First-principles data

crystal & system & theory & remark & result \\
\hline
aqueous Si–N hydrolysis of the SiF3-NHSiH3 cluster model of SiN_x with water as the attacking species & 6 additional explicit water molecules, pure water, associative mechanism & ωB97M-V/SMD//B3LYP-D4 & this method missed its lab check; no saddle was found, so a constrained structure stands in for it & ΔG‡ for Si-N bond cleavage via TS3 measured from the separated reactants at 25 °C -6.5 kJ mol⁻¹ \\
H3PO4-assisted water attack on B(OH)F–OSi(OH)3 with B–O bond rupture in the aqueous phase (molecular model of borosilicate glass) & with 3 extra explicit water molecules and 1 M etchant, via an associative route & ωB97M-V/C-PCM//B3LYP-D4 & this method missed its lab check & free energy of the H-transfer transition state TS3 relative to the isolated reactants at 25 °C 45.8 kJ mol⁻¹; Gibbs free energy of the third intermediate (adduct) relative to the separated reactants at 25 °C 24.9 kJ mol⁻¹ \\
NH3-assisted hydrolysis of the Si–H bond in SiH3-H in aqueous solution & with 3 extra explicit water molecules and 1 M etchant, via an associative route & r2SCAN-D4/SMD//B3LYP-D4 & this method missed its lab check; in ωB97M-V/SMD it lies below a neighboring minimum, so is no barrier from that side & free energy of the H-transfer transition state TS3 relative to the isolated reactants at 25 °C 58.8 kJ mol⁻¹ \\
Si(OH)3–CH3 + H3O⁺(aq) (Si–C acid hydrolysis, low-k OSG cluster model) & 6 additional explicit water molecules, 1 M etchant, dissociative pathway & ωB97M-V/SMD//B3LYP-D4 & this method missed its lab check; no saddle was found, so a constrained structure stands in for it; probably too high, as the hydronium must stay beside the bond & TS3 free energy relative to infinitely separated reactants (Si–O bond-forming step with 3 H transfers, T = 25 °C) 143.0 kJ mol⁻¹ \\
scission of the boron–oxygen bond of BF2-OSi(OH)3, a cluster model of borosilicate glass, by a pair of HF molecules in water & extra explicit H2O: 3, etchant: 1 mol/L, preassociated, mechanism: associative & r2SCAN-D4/SMD//B3LYP-D4 & this method missed its lab check; no saddle was found, so a constrained structure stands in for it & ΔG‡ for B-O bond cleavage via TS3 measured from the separated reactants at 25 °C 38.5 kJ mol⁻¹ \\
F⁻-induced Si–O bond scission in the SiO2 model cluster SiF3-OSi(OH)3 in water & with 6 extra explicit water molecules and 1 M etchant, via an associative route & ωB97M-V/C-PCM//B3LYP-D4 & this method missed its lab check; in ωB97M-V/SMD it lies below a neighboring minimum, so is no barrier from that side & free energy of the H-transfer transition state TS3 relative to the isolated reactants at 25 °C -25.8 kJ mol⁻¹; Gibbs free energy of the fourth transition state (H transfer) relative to the separated reactants at 25 °C -26.2 kJ mol⁻¹ \\
cleavage of the Si–O bond in Si(OH)F2-OH by aqueous HF2⁻ & with 3 extra explicit water molecules and 1 M etchant, via an associative route & DLPNO-CCSD(T)/CBS//B3LYP-D4 plus ωB97M-V/SMD solvation & this method missed its lab check & ΔG‡ for Si-O bond cleavage via TS3 measured from the separated reactants at 25 °C 20.4 kJ mol⁻¹; free energy of the product complex with respect to the isolated reactants at 25 °C -25.7 kJ mol⁻¹ \\
the aqueous oxidation of the Ga-As bond of Ga(OH)2(H2O)-AsH2 (a cluster model of GaAs) by H2O2 & 1 further explicit water, etchant at 1 mol/L, multistep oxidation & ωB97M-V/C-PCM//B3LYP-D4 & this method missed its lab check; probably too high, as this functional overestimates saddles with a long O-O bond; includes the metal's uptake of water; the metal may hold too few waters & TS3 ΔG relative to infinitely separated reactants, As-O bond formation, Ga-As bond cleavage, O-O bond cleavage and H transfer, 25 °C 114.2 kJ mol⁻¹ \\
aqueous reaction Si(NH2)2(OH)-NHSiH3 + F⁻ (Si–N cleavage, SiN_x cluster model) & with 2 extra explicit water molecules and 1 M etchant, via an associative route & r2SCAN-D4/SMD//B3LYP-D4 & this method missed its lab check; in ωB97M-V/SMD it lies below a neighboring minimum, so is no barrier from that side & Gibbs free energy of TS3 (Si-N bond cleavage and H transfer) relative to the separated reactants at 25 °C 50.6 kJ mol⁻¹ \\
HF-induced splitting of Si(OSiH3)F2-OSiH3 (SiO2 model cluster) at its Si–O bond under aqueous conditions & with 2 extra explicit water molecules and 1 M etchant, via an associative route & ωB97M-V/SMD//B3LYP-D4 & this method missed its lab check & ΔG‡ for Si-O bond cleavage via TS3 measured from the separated reactants at 25 °C 38.7 kJ mol⁻¹; free energy of the product complex with respect to the isolated reactants at 25 °C 28.4 kJ mol⁻¹ \\
Si–N bond cleavage by aqueous OH⁻ in the silicon nitride cluster model Si(OH)3-NHSiH3 & with 4 extra explicit water molecules and 1 M etchant, via an associative route & ωB97M-V/C-PCM//B3LYP-D4 & this method missed its lab check; in ωB97M-V/SMD it lies below a neighboring minimum, so is no barrier from that side & Gibbs free energy of TS3 (Si-N bond cleavage and H transfer) relative to the separated reactants at 25 °C 29.4 kJ mol⁻¹ \\
the aqueous cleavage of the Si-N bond of Si(NHSiH3)F2-NHSiH3 (a cluster model of silicon nitride) by HF with HCl & 3 further explicit waters, etchant at 1 mol/L, its parts already together, associative path & PBE0-D3(BJ)/SMD//B3LYP-D4 & this method missed its lab check & relative Gibbs energy of the third transition state (Si-O bond formation, 25 °C, separated reactants = 0) -0.9 kJ mol⁻¹; Gibbs free energy of the fourth intermediate (adduct) relative to the separated reactants at 25 °C -65.5 kJ mol⁻¹; Gibbs free energy of the fourth transition state (H transfer) relative to the separated reactants at 25 °C -55.1 kJ mol⁻¹; Gibbs free energy at 25 °C of adduct intermediate Int5 referenced to the infinitely separated reactants -53.9 kJ mol⁻¹; free-energy difference at 25 °C (fifth transition state, with Si–N cleavage, minus separated reactants) -11.5 kJ mol⁻¹; free energy of the product complex with respect to the isolated reactants at 25 °C -67.2 kJ mol⁻¹ \\